Calculated properties

Crystal & Symmetry & Functional & Calculated minimum direct energy gap [eV] & observed \\
\hline
C4H9N7 & P21/m & HSEsol & 6.584 & - \\
A-type yttria & P-3m1 & PBEsol & 4.533 & Y2O3 (Ia-3): band gap = 5.6 eV (approximate value) \\